| Formula | Case | Theory | Remark | Isotropic ²⁹Si hyperfine coupling a [MHz] | Axial ²⁹Si hyperfine coupling b (A∥ = a + 2b) [MHz] |
|---|---|---|---|---|---|
| Si | Pt-S pair (Pt$_{\mathrm{Si}}$–S$_{\mathrm{Si}}$), charge -1, spin 1/2, about Cs symmetry, nucleus: Si with 1 S at 2.20 Å and 3 Si at 2.32 to 2.39 Å, 3.73 Å from the atom with the most spin, mean of 2 alike | hybrid DFT (HSE06) | this charge is never the stable one; the isotropic part lacks core polarization | -12.4 | -1.21 |